PdBa2S (Fd-3m) by PET-OMat-S (machine-learned potential) => formation energy -1.2 eV/atom
Fe2Te3O12 (P2_1/c) by PBEsol (remark: not the ground state) => formation energy -0.8 eV/atom
CuNi4Se8 (F-43m) by PBEsol => formation energy -0.3 eV/atom
AlCsS2 (R-3m) by WC (remark: doubtful: it includes the strain energy of another functional's geometry) => formation energy -1.3 eV/atom